Q: What does DFT (r2SCAN) give for the (11-20) surface of In2Ga2AlP5 [R3m] (6.0 Å film)?
A: The surface energy γ is 0.84 J m-2.

Task: estimate the DFT (PBE) result for zinc-blende FeN [F-43m].
Answer: lattice constant a 4.234 Å, ρ 6.115 g/cm^3, mean distance to the closest neighbouring atom 1.833 Å and smallest interatomic separation 1.833 Å
In the lab, it shows a = 4.307 Å (zincblende).

Q: What does PET-MAD-S 1.6 (machine-learned potential) give for orthorhombic GaAlSbAs [I212121]?
A: The ΔE_f is -0.37 eV per atom.

Task: estimate the vdW-DF-C09 result for trigonal CoTe2 [P-3m1].
Answer: ΔE_f -0.10 eV per atom
When CoTe2 (Pnnm) is measured, the formation enthalpy is -19.5 kcal/mol (measured at 603-723 K, corrected to 298 K with estimated heat capacity change, emf cell).

Task: estimate the PBE+D3(BJ) result for a nanosheet of berndtite (SnS2) [P-3m1] (layer count 2).
Answer: E_vac − E_VBM 6.73 eV
Experimentally, SnS2 (P-3m1) has an ionisation energy of 6.44 eV (single crystal, 300 K, slight surface contamination, possible band bending, XPS).

Task: estimate the revPBE result for a neutral vacancy on the Mn sublattice (VMn) in orthorhombic MnNiF4 [Cmmm] (24-atom supercell, referenced to the pure elements) (remark: doubtful: it includes the strain energy of another functional's geometry).
Answer: ΔE_f 3.46 eV

Q: What does DFT (PBE) give for the (11-20) surface of trigonal Pb3C2Ge [P3m1] (4.0 Å thin film)?
A: The surface energy γ is 0.48 J m-2.

Task: estimate the DFT (r2SCAN) result for the (111) surface of cubic PdTe2 [Pa-3] (3.8 Å thin film) (remark: doubtful).
Answer: electron work function 4.91 eV

Q: What does DFT (LDA) give for a neutral As self-interstitial (As_i) in monoclinic ordered Ga0.8Al0.2As [Cm] (30-atom simulation cell)?
A: The displacement d_max of the most displaced host atom is 1.302 Å.

Task: estimate the DFT (LDA) result for the (110) surface of tetragonal V2MnFe [P4/mmm] (8.0 Å thin film) (remark: doubtful: it includes the strain energy of another functional's geometry).
Answer: surface energy γ 3.29 J m-2

Task: estimate the SevenNet-0 (machine-learned potential) result for cubic Co3Pt [Pm-3m].
Answer: V/N 12.2 Å^3/atom

Task: estimate the DFT (PBE) result for the (001) surface of cubic TaC (9.0 Å thin film).
Answer: electronic density of states near the Fermi level (within about 0.2 eV) 0.307 states/eV per atom

Task: estimate the r²SCAN+rVV10 result for a nanosheet of tetragonal SbOBr [P4/nmm] (layer count 2).
Answer: E_vac − E_VBM 6.90 eV

Q: What does DFT (PBEsol) give for a neutral Ti vacancy in BaTiO3 [Pmm2] (under +1.5% of biaxial strain in the (100) plane, 30-atom cell) (remark: doubtful)?
A: The total spin moment per cell is 4 μ_B.

Q: What does DFT (PBEsol) give for a neutral N vacancy (site 6 of 8) in Ge2SiN4 [Pm] (28-atom cell, from the pure elements)?
A: The ΔE_f is 2.62 eV.

Task: estimate the MACE-MPA-0 (machine-learned potential) result for a sheet of Sb4Se5S.
Answer: ΔE_f -0.26 eV per atom

Task: estimate the DFT (PBEsol) result for Pb5SSe2Te2 [R3m].
Answer: ΔE_f -0.47 eV per atom

Task: estimate the HSE06@PBE result for monoclinic Li2HfO3 [C2/m].
Answer: theoretical lowest direct bandgap 6.484 eV

Q: What does DFT (PBE) give for the (110) surface of cubic AlN [F-43m] (6.2 Å thin film)?
A: The E_vac − E_CBM is 3.27 eV.
In experiments on AlN (phase not stated), the electron affinity is 1.9 eV (clean surface, approximate).

Task: estimate the PET-OMat-S+D3(BJ) (machine-learned potential) result for a nanosheet of rhombohedral CdCl2 [R-3m] (layer count 2).
Answer: energy of cleavage 0.20 J m-2

Q: What does DFT (r2SCAN) give for a substitutional Li impurity at the Zn site (LiZn) in rhombohedral ScZnAlO4 [R3m] (at a (0001) biaxial strain of -3% (ordered structure's axes), site fraction 1/4)?
A: The energy of substitution is 0.94 eV.

Task: estimate the DFT (PBE) result for the (100) surface of orthorhombic TaNbO5 [Pmn21] (3.8 Å thin film) (remark: doubtful: it includes the strain energy of another functional's geometry).
Answer: surface energy γ 0.51 J m-2

Q: What does PET-OMAD-S (machine-learned potential) give for Ba2ScTaS6 [R-3]?
A: The ΔE_f is -1.75 eV per atom.

Q: What does PET-OMat-S (machine-learned potential) give for orthorhombic TiNbSi4 [F222]?
A: The bulk elastic modulus is 157 GPa.

Task: estimate the DFT (PBEsol) result for Nb2VN3 [Pmn21] (remark: doubtful: it includes the strain energy of another functional's geometry).
Answer: ΔE_f -1.52 eV per atom

Task: estimate the DFT (PBE) result for the (100) surface of monoclinic IrCo6 [C2/m] (12.4 Å thin film).
Answer: magnetic moment per atom 1.49 μB per atom

Task: estimate the PET-MAD-S 1.6 (machine-learned potential) result for the (100) surface of D022 NbPd3 [I4/mmm] (7.8 Å film).
Answer: surface energy γ 2.14 J m-2

Q: What does rev-vdW-DF2 give for a nanosheet of orthorhombic ordered Sn0.5Ge0.5Se [Pmc21] (1-layer slab) (remark: doubtful)?
A: The E_vac − E_CBM is 3.85 eV.

Task: estimate the PBE+D3(BJ) result for a neutral vacancy on the Ga sublattice (VGa) (site 3 of 3) in trigonal InGa3TeSe3 [P3m1] (biaxially strained by +2% in the (0001) plane (ordered-cell indices), supercell of 32 atoms, chemical potentials of the pure elements).
Answer: ΔE_f 2.63 eV

Q: What does HSE06@PBE give for monoclinic ordered Sn0.25Si0.75 [P2/m]?
A: The theoretical lowest direct bandgap is 0.801 eV.

Task: estimate the HSE06@PBE result for the (110) surface of BPC2 [P2221] (8.6 Å film).
Answer: theoretical lowest direct bandgap 0.856 eV

Q: What does DFT (PBEsol) give for neutral C at an interstitial site (C_i) in Au (27-atom supercell, referenced to the pure elements)?
A: The ΔE_f is 4.42 eV.